Calculated properties

crystal  symmetry  theory  ΔH_f [eV/atom]
Ba₆Al₄B₁₄O₃₃  P1̄, triclinic  PBEsol  -2.81